{"formula": "hexagonal ordered Sn1.5Si1.5P4", "sg": "P-6, no. 174", "case": "pressurized to 1.5 GPa", "xc": "PBEsol", "mean atomic volume [Å³/atom]": 24.0}
{"formula": "tetragonal B3PSb2", "sg": "I-4m2, no. 119", "xc": "PBEsol", "mean atomic volume [Å³/atom]": 15.5}